DFT-LDA gives the neutral Rb vacancy (V_Rb) (site 1 of 2) in CsRb2YI6 (R3) (30-atom cell) a net spin magnetization integrated over the cell of 0.929 μ_B and a largest local magnetic moment (spin contribution) of 0.067 μ_B.

DFT (PBEsol) predicts that Cd substituting for Sn in La2Sn2O7 (Fd-3m) (1 in 8) has a net spin magnetization integrated over the cell of 2 μ_B and a largest local magnetic moment (spin contribution) of 0.229 μ_B.

HSE06 hybrid DFT gives a neutral N interstitial (N_i) in PuPd2Si2 (Fmmm) (30-atom cell) a net spin magnetization integrated over the cell of 0.321 μ_B and a largest local magnetic moment (spin contribution) of 5.089 μ_B.

DFT (PBEsol) gives substitutional Te on the I site (Te_I) (6-fold site) in AgHgSI (Pmma) (1 in 8) a net spin magnetization integrated over the cell of 0.998 μ_B and a largest local magnetic moment (spin contribution) of 0.218 μ_B.

optB88-vdW gives a neutral native O interstitial (O_i) in Ba5Au2O8 (I4/mmm) (30-atom cell) (remark: doubtful: the moment doesn't fit the electron count, so bands are partly filled on this k-mesh) a net spin magnetization integrated over the cell of 1.798 μ_B and a largest local magnetic moment (spin contribution) of 0.713 μ_B.

HSE06 hybrid DFT predicts that a neutral Cd-on-Po antisite in CdPo (F-43m) (32-atom cell) (remark: doubtful) has a net spin magnetization integrated over the cell of 0.000 μ_B.

DFT (PBEsol) gives substitutional Ga on the Fe site (Ga_Fe) in Ba3FeO4 (R-3c) (1 in 4) (remark: doubtful) a net spin magnetization integrated over the cell of 11 μ_B.

r2SCAN meta-GGA gives substitutional Si on the B site (Si_B) in Al6BAs7 (R3m) (1 in 4) (remark: doubtful: the moment doesn't fit the electron count, so bands are partly filled on this k-mesh) a net spin magnetization integrated over the cell of 0.556 μ_B and a largest local magnetic moment (spin contribution) of 0.106 μ_B.

DFT (PBEsol) gives substitutional Be on the Ge site (Be_Ge) in Ag2GeS3 (Cm) (1 in 6) (remark: doubtful) a net spin magnetization integrated over the cell of 0.191 μ_B and a largest local magnetic moment (spin contribution) of 0.019 μ_B.

SCAN+rVV10 gives substitutional Au on the Ge site (Au_Ge) in GeS2 (P4_2/nmc) (1 in 8) a net spin magnetization integrated over the cell of 1 μ_B and a largest local magnetic moment (spin contribution) of 0.105 μ_B.

optB88-vdW gives substitutional Ca on the Zr site (Ca_Zr) in BaZrO3 (I4/mcm) (1 in 8) (remark: doubtful: the moment doesn't fit the electron count, so bands are partly filled on this k-mesh) a net spin magnetization integrated over the cell of 1.533 μ_B and a largest local magnetic moment (spin contribution) of 0.174 μ_B.

vdW-DF-cx predicts that In substituting for Sn in orthorhombic SrSnO3 (Pnma) (25% In) (remark: doubtful: the moment doesn't fit the electron count, so bands are partly filled on this k-mesh) has a net spin magnetization integrated over the cell of 0.832 μ_B and a largest local magnetic moment (spin contribution) of 0.101 μ_B.

HISS predicts that the neutral Sb vacancy (V_Sb) in Cu2MnSbS4 (I-42m) (32-atom cell) has a net spin magnetization integrated over the cell of 14.69 μ_B and a largest local magnetic moment (spin contribution) of 4.395 μ_B.

r2SCAN meta-GGA gives substitutional P on the Se site (P_Se) (3-fold site) in RbTlCdSe2 (C2/m) (1 in 12) a net spin magnetization integrated over the cell of 1 μ_B and a largest local magnetic moment (spin contribution) of 0.379 μ_B.

r2SCAN meta-GGA predicts that Sb substituting for Se in a sheet of In2S2Se (11.1% Sb) (remark: doubtful) has a net spin magnetization integrated over the cell of 1 μ_B.

r2SCAN+D3(BJ) gives substitutional Cl on the O site (Cl_O) (2-fold site) in ZnP2O4H4 (Pmma) (1 in 16) a net spin magnetization integrated over the cell of 1 μ_B and a largest local magnetic moment (spin contribution) of 0.128 μ_B.

DFT (PBEsol) predicts that the neutral Mn vacancy (V_Mn) in MnFeAl2 (Cmcm) (32-atom cell) (remark: doubtful) has a net spin magnetization integrated over the cell of 19.45 μ_B.

r2SCAN+D3(BJ)-ATM gives a neutral La vacancy in LaInO3 (P21/m) (30-atom cell) a net spin magnetization integrated over the cell of 3 μ_B and a largest local magnetic moment (spin contribution) of 0.695 μ_B.

TASK gives substitutional Mg on the vanadium site (Mg_V) in α-V2O5 (Pmmn) (12.5% Mg) (remark: doubtful: the cell's symmetry or starting geometry may have kept it from a lower structure) a net spin magnetization integrated over the cell of 3 μ_B and a largest local magnetic moment (spin contribution) of 1.684 μ_B.

vdW-DF-cx gives a neutral Fe-on-Se antisite in Rb2FeSe2O6 (R-3m) (44-atom cell) (remark: doubtful: the moment doesn't fit the electron count, so bands are partly filled on this k-mesh) a net spin magnetization integrated over the cell of 21.89 μ_B and a largest local magnetic moment (spin contribution) of 3.833 μ_B.

DFT (PBEsol) gives Zr substituting for Sc (site 2 of 2) in Sc2InAl2N5 (I4mm) (1 in 10) (remark: doubtful) a net spin magnetization integrated over the cell of 0.329 μ_B and a largest local magnetic moment (spin contribution) of 0.051 μ_B.

PBEsol+D3(BJ) predicts that substitutional Bi on the Te site (Bi_Te) (site 2 of 3) in Zn3SeTe2 (Pmm2) (1 in 8) (remark: doubtful) has a net spin magnetization integrated over the cell of 0.204 μ_B and a largest local magnetic moment (spin contribution) of 0.076 μ_B.

TM predicts that a neutral As vacancy (site 6 of 8) in In3AlAs4 (R3m) (48-atom cell) (remark: doubtful) has a net spin magnetization integrated over the cell of 0.333 μ_B and a largest local magnetic moment (spin contribution) of 0.045 μ_B.

r2SCAN+D3(BJ) predicts that a neutral H interstitial in YHBr2 (R3m) (28-atom cell) has a net spin magnetization integrated over the cell of 1 μ_B and a largest local magnetic moment (spin contribution) of 0.064 μ_B.

r2SCAN+D3(BJ) gives S substituting for N (site 3 of 3) in Mg2LaNbN4 (Pmn21) (1 in 16) a net spin magnetization integrated over the cell of 1 μ_B and a largest local magnetic moment (spin contribution) of 0.231 μ_B.

DFT (PBEsol) gives a neutral Ir vacancy (site 1 of 2) in Sc3IrO6 (R-3) (40-atom cell) (remark: doubtful: two programs disagree under PBEsol) a net spin magnetization integrated over the cell of 3 μ_B.

SCAN+rVV10 predicts that the neutral Sn vacancy (V_Sn) (site 1 of 2) in Sn3GeO8 (C222) (36-atom cell) has a net spin magnetization integrated over the cell of 4 μ_B and a largest local magnetic moment (spin contribution) of 0.683 μ_B.

vdW-DF-C09 gives Ti substituting for Mg in post-perovskite MgGeO3 (Cmcm) (1 in 6) (remark: doubtful: the moment doesn't fit the electron count, so bands are partly filled on this k-mesh) a net spin magnetization integrated over the cell of 1.625 μ_B and a largest local magnetic moment (spin contribution) of 1.286 μ_B.

DFT (PBEsol) gives a neutral Mn vacancy in BaMg2MnSe4 (P21/m) (32-atom cell) (remark: doubtful: the moment doesn't fit the electron count, so bands are partly filled on this k-mesh) a net spin magnetization integrated over the cell of 4.235 μ_B and a largest local magnetic moment (spin contribution) of 3.696 μ_B.

DFT (PBEsol) predicts that a neutral F interstitial (F_i) in NaGaGeO4 (I-4) (35-atom cell) has a net spin magnetization integrated over the cell of 1 μ_B and a largest local magnetic moment (spin contribution) of 0.508 μ_B.

r2SCAN+D3(BJ) predicts that Rh substituting for Ge in half-Heusler TiPtGe (F-43m) (1 in 8) (remark: doubtful) has a net spin magnetization integrated over the cell of 0.982 μ_B and a largest local magnetic moment (spin contribution) of 0.574 μ_B.

DFT (PBEsol) predicts that substitutional B on the Ge site (B_Ge) in Ba2GeP2 (P2_1/c) (1 in 8) (remark: doubtful: the moment doesn't fit the electron count, so bands are partly filled on this k-mesh) has a net spin magnetization integrated over the cell of 0.870 μ_B and a largest local magnetic moment (spin contribution) of 0.058 μ_B.